First-principles data

Compound	Case	Theory	Remark	Result
Ru(CO) adsorbed on Ru(0001)	-	RPBE//rev-vdW-DF2	the same calculation in rev-vdW-DF2 missed its lab check	formation energy referenced to solid Ru and gas-phase CH4, H2O and H2 2.52 eV
SiCl adsorbed on silicon-terminated CoSi2(111) after deposition of 16.1 at./nm² of silicon	cell cross-section 1.12 nm^2	rev-vdW-DF2	this method missed its lab check on clean surfaces	formation energy taking SiH4(g), HCl(g) and H2(g) as reference states -0.84 eV; weakening of adsorption relative to the clean surface (positive if weaker) 0.63 eV
SiC on the Si-terminated (110) surface of Mo3Si	-	optB88-vdW//rev-vdW-DF2	the same calculation in rev-vdW-DF2 missed its lab check	formation energy taking CH4(g), SiH4(g) and H2(g) as reference states 1.54 eV
TiCpCl2 adsorbed on Si-terminated C54-TiSi2(111) precovered with 18.4 Si per nm²	cell cross-section 1.36 nm^2	optB88-vdW//rev-vdW-DF2	the same calculation in rev-vdW-DF2 missed its lab check on clean surfaces; the surface itself rearranges; the layer rearranges into a lower form than its reference; an adsorbed state may be short-lived; the layer is metastable	formation energy referenced to solid Ti and gas-phase CH4, HCl and H2 0.00 eV; weakening of adsorption relative to the clean surface (positive if weaker) -1.05 eV